Calculated properties

According to PBEsol+SOC, Rb2NaHoF6 (#87) (remark: doubtful) has a largest single-site spin moment (m_max) of 3.748 Bohr magnetons and a maximum absolute local orbital moment of 3.046 Bohr magnetons.
At the SCAN level, Zr-site vanadium in m-zirconium oxide (1 out of 8) (remark: doubtful: differences from other cells or methods may come from unequal k-meshes, smearings or other settings) shows a largest single-site spin moment (m_max) of 0.991 Bohr magnetons.
According to HSEsol, MnHgTe2(11-20) surface (#166) (5.7 Å thick layer) has a largest single-site spin moment (m_max) of 4.242 Bohr magnetons.
According to PBEsol, neutral Hg on the In site (HgIn) in RbHg2InTe4 (#23) (32-atom supercell) has a largest single-site spin moment (m_max) of 0.087 Bohr magnetons.
According to SCAN+rVV10, YFeF6(1 0 0) surface (#12) (13.1 Å thick layer) has a largest single-site spin moment (m_max) of 4.289 Bohr magnetons.
According to r2SCAN, KFeMo2O8(10-10) surface (#164) (4.9 Å thick layer) has a largest single-site spin moment (m_max) of 2.739 Bohr magnetons.
According to BLYP, Mo substituting for Al in MgAl2O4 spinel (Fd-3m) (1 in 16) (remark: doubtful: differences from other cells or methods may come from unequal k-meshes, smearings or other settings) has a largest single-site spin moment (m_max) of 2.335 Bohr magnetons.
At the r2SCAN level, a (110) film of Mg2Cr2O7 (about 15 Å thick (on the ordered crystal's own axes), with Se for the outermost O) shows a largest single-site spin moment (m_max) of 1.811 Bohr magnetons.
According to r2SCAN+rVV10, a 2D sheet of V2CdCl6 (#12) (layer count 2) (remark: not the ground state) has a largest single-site spin moment (m_max) of 2.623 Bohr magnetons.
At the HSE12s level, the (001) surface of NaCuF3 (Pnma) (10.7 Å film) shows a largest single-site spin moment (m_max) of 0.877 Bohr magnetons.
According to HSEsol, MnPdTe2 (#160) has a largest single-site spin moment (m_max) of 4.305 Bohr magnetons.
At the HSE06 level, Tl-site Hg (HgTl) in GdTlSe2 (#166) (1 out of 7) shows a largest single-site spin moment (m_max) of 6.883 Bohr magnetons.